First-principles data

Crystal  Space group  Functional  Result
Na2CdSiSeS3  Cm  DFT-HSE06  mean distance from Se to its nearest neighbour 2.298 Å; mean distance from S to its nearest neighbour 2.133 Å
Ba4TeSe3S4  Cm  r2SCAN+D3(BJ)  mean distance from Se to its nearest neighbour 2.273 Å; mean distance from Te to its nearest neighbour 2.506 Å